First-principles data

Formula, System, Theory, Remark, Bond-averaged ICOHP before surface treatment for the retained back bonds to magnesium of a raised surface oxygen atom binding 1 added H [eV], Average ICOHP(O–Mg) after modification over the back bonds that remain intact for a lifted surface O bound to 1 added H [eV]
"HF-adsorbed MgO(100) (surface density 17.0 HF nm⁻², no preadsorbed species)", A = 1.41 nm² per surface cell, r2SCAN+rVV10, "a rebuilt layer, which a real surface needn't reach; from a provisional projection", -1.41, -1.44